O-vacancy defect near the interface of an amorphous Al$_2$O$_3$ film on amorphous InGaZnO$_4$, 1.4 Å into the amorphous Al2O3 from interface 2, total charge 0, reaction: the O vacancy + H2 → 2 H on its cations
functional: r2SCAN + harmonic transition-state theory
remark: one path at one site in one model; only H's modes are counted; no tunnelling; not checked against measurements
kinetic isotope effect on the forward rate, hydrogen over deuterium (at 125 °C): 2.9
kinetic isotope effect on the forward rate, hydrogen over deuterium (at 400 °C): 2.3
kinetic isotope effect on the reverse rate, hydrogen over deuterium (at 125 °C): 1.9
kinetic isotope effect on the reverse rate, hydrogen over deuterium (at 400 °C): 1.6

Si dangling bond backed by three C near the nitrided SiO$_2$/4H-SiC interface on the polar faces, 0.7 Å into the 4H-SiC from interface 1, the Si face, (0001), of 4H-SiC against nitrided SiO2, total charge +1, reaction: Si-H + H on an anion → bare Si + H2
functional: r2SCAN + harmonic transition-state theory
remark: one path at one site in one model; only H's modes are counted; no tunnelling; the same calculation in HSE06 missed its lab check
kinetic isotope effect on the forward rate, hydrogen over deuterium (at 125 °C): 3.6
kinetic isotope effect on the forward rate, hydrogen over deuterium (at 400 °C): 2.2

•Ga≡N3 defect near the interface of Si$_3$N$_4$ on polar-face Al$_{0.25}$Ga$_{0.75}$N, 0.6 Å into the Al0.25Ga0.75N from interface 1, the metal face, (0001), of Al0.25Ga0.75N against Si3N4, total charge 0, reaction: Ga-H + H′2 → Ga-H′ + HH′
functional: r2SCAN + harmonic transition-state theory
remark: one path at one site in one model; the bonds that change differ from those named; only H's modes are counted; no tunnelling; not checked against measurements
kinetic isotope effect on the forward rate, hydrogen over deuterium (at 125 °C): 1.1
kinetic isotope effect on the forward rate, hydrogen over deuterium (at 400 °C): 1.2
kinetic isotope effect on the reverse rate, hydrogen over deuterium (at 125 °C): 1.1
kinetic isotope effect on the reverse rate, hydrogen over deuterium (at 400 °C): 1.2

a Si dangling bond (backed by three Si) near the interface of Si2N2O on Si(001), 1.0 Å into the Si from interface 2, total charge 0, reaction: Si-H → bare Si + H on a nearby anion
functional: r2SCAN + harmonic transition-state theory
remark: one path at one site in one model; only H's modes are counted; no tunnelling; the same calculation in HSE06 missed its lab check
kinetic isotope effect on the forward rate, hydrogen over deuterium (at 125 °C): 0.8
kinetic isotope effect on the forward rate, hydrogen over deuterium (at 400 °C): 1.1
kinetic isotope effect on the reverse rate, hydrogen over deuterium (at 125 °C): 1.8
kinetic isotope effect on the reverse rate, hydrogen over deuterium (at 400 °C): 1.6